Formula; Space group; Case; Functional; Result
AlInZnZr; Pmmm, No. 47; -; PET-MAD-S 1.6 (machine-learned potential); minimum optical phonon frequency ω_min at the Γ point (imaginary modes negative) 118.7 1/cm
WC-type TaC; -; strained +2.25% in shear between [11-20] and [1-100]; PBEsol; minimum optical phonon frequency ω_min at the Γ point (imaginary modes negative) 502.8 1/cm
PdIr3Y4; P4/mmm, No. 123; -; PET-OMat-S (machine-learned potential); minimum optical phonon frequency ω_min at the Γ point (imaginary modes negative) 70.69 1/cm
HgZn2PbSe2Te2; Cm, No. 8; -; LDA; minimum optical phonon frequency ω_min at the Γ point (imaginary modes negative) 22.41 1/cm
TiZrPb2O6; Cm, No. 8; (010) plane strained biaxially by -1.5%; HISS; minimum optical phonon frequency ω_min at the Γ point (imaginary modes negative) 32.98 1/cm
MoN; P63/mmc, No. 194; ε_[0001] = -0.5%, uniaxial; HSE12s; minimum optical phonon frequency ω_min at the Γ point (imaginary modes negative) 129.3 1/cm
TiW2Ru; Immm; -; PBEsol; "minimum optical phonon frequency ω_min at the Γ point (imaginary modes negative) 148.9 1/cm; electron-phonon interaction constant lambda 0.376; electronic mean free path ℓ at 300 K 9.356 nm"
MoPb3O6; R-3, No. 148; -; HSE12s; minimum optical phonon frequency ω_min at the Γ point (imaginary modes negative) -105.8 1/cm
Mo5W4; P-3m1; -; PET-MAD-S 1.6 (machine-learned potential); minimum optical phonon frequency ω_min at the Γ point (imaginary modes negative) 98.22 1/cm
AlYLaZn; F-43m, No. 216; -; HSE06; minimum optical phonon frequency ω_min at the Γ point (imaginary modes negative) 111.3 1/cm
Zr2S; P63/mmc, No. 194; -; HSE06; minimum optical phonon frequency ω_min at the Γ point (imaginary modes negative) 89.34 1/cm
LuNaPo2; R-3m, No. 166; ε_[11-20] = +2.4%, uniaxial; PBEsol; minimum optical phonon frequency ω_min at the Γ point (imaginary modes negative) 68.17 1/cm
scheelite-type MoCaO4; -; (110) plane strained biaxially by +1%; HSE06; minimum optical phonon frequency ω_min at the Γ point (imaginary modes negative) 112.4 1/cm
TiNBr; R-3m, No. 166; ε_[11-20] = -2%, uniaxial; rVV10; minimum optical phonon frequency ω_min at the Γ point (imaginary modes negative) 76.31 1/cm
Cs2NaAlBr6; Fm-3m; -; r2SCAN+D3(BJ)-ATM; "minimum optical phonon frequency ω_min at the Γ point (imaginary modes negative) 30.58 1/cm; ⟨ε∞⟩ 3.083; n∞ (orientational average) 1.756; ne − no 0.000"
IrLa2Te; R-3m, No. 166; -; HSE06; minimum optical phonon frequency ω_min at the Γ point (imaginary modes negative) 75.04 1/cm